DFT results

- Ge3Bi2Se6 (space group R3m), at 2 GPa: rev-vdW-DF2 volume 24.5 Å³/atom
- AuCoBa2N (space group P4/mmm, No. 123), (001) in-plane biaxial strain of +1%: DFT (r2SCAN) volume 23.8 Å³/atom
- ZnSc2GdN (space group P4/mmm, No. 123), at 5 GPa: MACE-MPA-0 (machine-learned potential) volume 17.8 Å³/atom
- Zr4AsSe5 (space group C2/m, No. 12), (001) in-plane biaxial strain of -1.2%: hybrid DFT (HSE06) volume 23.1 Å³/atom
- InSc2AlN4 (space group P2/m, No. 10): DFT (r2SCAN) volume 11.0 Å³/atom
- Hf3S5Te (space group P3m1): rev-vdW-DF2 volume 23.1 Å³/atom
- PtCoNi2Al4 (space group Amm2): PET-OMat-S (machine-learned potential) volume 12.6 Å³/atom
- MgAu2F12 (space group P-4m2): rev-vdW-DF2 volume 15.9 Å³/atom